First-principles data

Crystal, Space group, System, Method, Remark, Effective mass of electrons [m_e]
monoclinic scandium niobate (ScNbO4), C2/m, -, r2SCAN meta-GGA, -, 1.03
monoclinic ordered Sn0.25Ge0.5Si0.25O2, P2/m, -, DFT (PBEsol), -, 0.26
Rb2HgSe, Fm-3m, -, mBEEF, doubtful, 0.44
Al2Ga2GeSb2Te, C2, -, DFT (PBEsol), -, 0.15
tetragonal AlB4N5, I-4m2, -, DFT (PBEsol), -, 0.50
trigonal KSnP, P3m1, -, DFT (PBEsol), doubtful, 0.13
trigonal CsHgBiF6, P312, -, DFT-LDA, doubtful, 5.56
hexagonal C6N6O3, P63/m, -, r2SCAN meta-GGA, -, 2.68
BaAgBiSeS2, Pm, -, HISS, -, 0.35
tetragonal Ti2Pt2InSb, I-42d, -, r²SCAN+SOC, doubtful, 0.75
Cd2Zn3Te5, I-4m2, -, DFT (PBEsol), -, 0.07
tetragonal Cs2CaMgSb2, P-4m2, -, DFT (PBEsol), -, 0.19
Rb2NaAgTiS4, C222, -, r2SCAN meta-GGA, -, 1.48
Ba2SiS4, Ama2, -, DFT-LDA, -, 0.87
rhombohedral Ca2PI, R3m, -, r2SCAN meta-GGA, -, 0.67
hexagonal CsCdP, P63/mmc, -, vdW-DF3-opt1, doubtful: the gap is so narrow that the bands may be inverted, 0.04
rhombohedral ordered AlTe0.5Se0.5, R3m, -, r²SCAN+rVV10, doubtful, 0.43
rhombohedral MgY2SiO6, R-3, -, DFT (PBEsol), -, 1.41
tetragonal AgBiF4, I41/amd, -, DFT (PBEsol), -, 1.10
monoclinic Zn6Te5Se, Cm, -, HISS, -, 0.16
HfGe4SiN8, R3m, -, r2SCAN meta-GGA, -, 0.40
wurtz-stannite Ag2ZnSiS4, -, -, PBEsol+D3, -, 0.21
hexagonal NaAuF2, P63/mmc, -, r2SCAN meta-GGA, -, 0.66
Y2SnTe4, C2/m, -, mBJ, doubtful, 0.34
Ba3MgN2O, P4/mmm, -, HLE17, -, 0.34
trigonal In3Ga3P5As, P3m1, -, HLE16, -, 0.10
monoclinic ordered AlSI0.5Br0.5, Cm, -, DFT (PBEsol), doubtful, 0.59
orthorhombic Tl3FBr2, Immm, -, r2SCAN meta-GGA, -, 0.33
cubic Na2SrOsO6, Fm-3m, -, DFT (PBEsol), -, 0.72
orthorhombic KH2I, Pmmn, -, DFT (PBEsol), -, 0.49
rhombohedral ordered Sc0.5Ga0.5N, R-3m, on the lattice of ScInN2, DFT-LDA, -, 0.31
triclinic ordered Al0.5In1.5SSe2, P1, -, DFT (PBEsol), -, 0.16